Compound & Space group & Case & Functional & Remark & ²⁹Si A-tensor principal component of least magnitude [MHz] & ²⁹Si hyperfine parameter A$_{2}$ (principal values ordered by magnitude) [MHz] & ²⁹Si A-tensor eigenvalue of greatest magnitude [MHz] \\
\hline
3C-SiC & F-43m & N interstitial defect, 3C polytype, charge 0, spin 1/2, about C2v symmetry, nucleus: Si with 4 C at 1.79 to 1.90 Å, 1.79 Å from the atom with the most spin, mean of 2 alike & HSE06 hybrid DFT & the isotropic part lacks core polarization & 36.0 & 36.5 & 39.4 \\